First-principles data

DFT (LDA) gives the (100) face of UAsS (I4/mmm) (d_slab = 3.8 Å) a WF of 4.7 eV. hybrid DFT (HSE06) gives the (100) face of MgLaCu2Al (I-4m2) (d_slab = 6.2 Å) a WF of 3.4 eV. DFT (r2SCAN) predicts that the (100) face of Ga4NAs2Sb (I-42m) (d_slab = 13.8 Å) has a WF of 4.9 eV. HSE12s predicts that the (100) surface of Nb7Ru (I4/mmm) (6.9 Å film) has a WF of 4.6 eV.